Simulation summary

- Co3 Cu5 Ni2 [P3m1], Fe substitutional on Cu (site 1 of 5), 20% Fe doping: OFR2 density of states within about 0.4 eV of the Fermi energy 0.806 states/eV per atom, spin polarization P close to the Fermi level -55.32 %, net magnetic moment of the simulation cell (spin only) 8.552 μB, highest spin moment of any atom 2.454 μB